[rSCAN] PtSSe, two-dimensional structure (remark: doubtful): ionization energy = 6.7 eV